{"compound": "ordered Sn₀.₂₅Si₀.₂₅Ge₀.₅(010) surface", "space_group": "Imm2, no. 44", "system": "d_slab = 13.6 Å, hydrogen termination", "method": "r2SCAN+rVV10", "remark": "doubtful: the gap is so narrow that the bands may be crossed or inverted", "calculated direct gap E_g,dir [eV]": 0.079}